DFT results

We ran HSE06 hybrid DFT on Ti3WC4 [Pmm2] and found that its V/N is 11 Å³/atom.